Computed values

V2Cr2K3F13(114) slab in I4/mmm, #139 by r²SCAN -> surface energy per unit area 0.30 J/m^2
Sc3Fe5Co in P-3m1, (01-13) surface by r²SCAN -> surface energy per unit area 2.21 J/m^2
AlGa2Ni5(010) slab in Cmmm, #65, nonmagnetic calculation by r²SCAN -> surface energy per unit area 2.02 J/m^2
SnTa3B(010) slab in Cmcm, #63 by r²SCAN -> surface energy per unit area 0.29 J/m^2
SnPdBa2(001) slab in Pmmn, #59 by r²SCAN -> surface energy per unit area 0.34 J/m^2
Ag2Y7CaGeSi6As3(42-1) slab in Cm, #8 by r²SCAN -> surface energy per unit area 0.91 J/m^2
Al5O3N3(100) slab in Pmm2, #25 by r²SCAN -> surface energy per unit area 2.34 J/m^2
BeCdTe2(100) slab in Pca2_1, #29 by r²SCAN+rVV10 -> surface energy per unit area 0.50 J/m^2
CaTe(10-10) slab in P6_3/mmc, #194 by r²SCAN+rVV10 -> surface energy per unit area 0.39 J/m^2
SnBeMg15Si15As24P8(110) slab in P1, #1 by r²SCAN -> surface energy per unit area 0.78 J/m^2
HfPd5Mg6Br36(0001) slab in P321, #150 by r²SCAN -> surface energy per unit area 0.03 J/m^2
Li2C2(101) slab in Immm, #71 by r²SCAN -> surface energy per unit area 0.35 J/m^2
Ga7Ag16TlB8O32(010) slab in P1, #1 by r²SCAN -> surface energy per unit area 0.47 J/m^2
La15TlO24(10-11) slab in R-3, #148 by r²SCAN -> surface energy per unit area 0.85 J/m^2
Au2Pt11Ba23O36(110) slab in Pm, #6 by r²SCAN -> surface energy per unit area 0.71 J/m^2
AlZrPt2(20-23) slab in P6_3/mmc, #194 by GGA-PBEsol -> surface energy per unit area 2.15 J/m^2
WSe2(0001) slab in P6_3/mmc, #194 by r²SCAN+rVV10 -> surface energy per unit area 0.20 J/m^2
o-Ni4B3(001) slab, nonmagnetic calculation by GGA-PBEsol -> surface energy per unit area 2.68 J/m^2
Ca3AsN in Pnma, (010) surface by r²SCAN -> surface energy per unit area 0.88 J/m^2
CuPN2 in I-42d, (213) surface by r²SCAN (remark: may be polar) -> surface energy per unit area 1.61 J/m^2
Co3FeCe4Si4(001) slab in P-42m, #111 by r²SCAN -> surface energy per unit area 0.55 J/m^2
Bi2Ba3O(150) slab in Cmcm, #63 by r²SCAN+rVV10 -> surface energy per unit area 0.51 J/m^2
IrCa2(211) slab in Fm-3m, #225 by r²SCAN+rVV10 -> surface energy per unit area 0.95 J/m^2
LiAl5Sb4Te2 in C2, (001) surface by r²SCAN+rVV10 -> surface energy per unit area 0.72 J/m^2